Sr₂Pd₅In₄ (#69) by r²SCAN => PDOS(EF) of strontium 4d orbitals per eV per atom of Sr 0.24, PDOS(EF) of palladium 4d orbitals per eV per atom of Pd 0.22, PDOS(EF) of indium 5s orbitals per eV per atom of In 0.051, PDOS(EF) of indium 5p orbitals per eV per atom of In 0.44
Pu₂Br₅ (#11) by r²SCAN+rVV10 => PDOS(EF) of plutonium 6d orbitals per eV per atom of Pu 0.091, PDOS(EF) of plutonium 5f orbitals per eV per atom of Pu 2.81, PDOS(EF) of bromine 4p orbitals per eV per atom of Br 0.033